First-principles data

Calculations on MgTiCl6 (space group R-3) with G0W0@r2SCAN yield a calculated G0W0 band gap to which the spectrum is shifted of 3.78 eV and a bandgap calculated with G0W0 of 3.78 eV.

Calculations on Zn$_4$SbPI$_2$ (space group I$\bar{4}$, No. 82) (gap: G0W0, wavelength: 1550, thickness: 500) with G0W0@r2SCAN yield a calculated G0W0 band gap to which the spectrum is shifted of 2.62 eV.

Calculations on MgTeCl6 (space group R-3) with G0W0@r2SCAN yield a calculated G0W0 band gap to which the spectrum is shifted of 5.33 eV and a bandgap calculated with G0W0 of 5.33 eV.